When AlH adsorbed on W(110) is calculated with rev-vdW-DF2, the smallest bond length between Al of the adsorbate and W of the surface is 2.56 angstrom, the smallest bond length between H of the adsorbate and W of the surface is 1.86 angstrom and the Al–H bond distance in the adsorbate is 1.77 angstrom.